compound & symmetry & case & method & density of states within about 0.2 eV of the Fermi level [states/eV per atom] \\
\hline
Cu3BaO4 & Cmmm, #65 & +3% biaxial strain parallel to (001) & PBEsol+SOC & 0.398 \\